r2SCAN predicts that Y2V4Ga3C3 (space group C2/c) has an electronic DOS at the Fermi energy of 0.59 per eV per atom.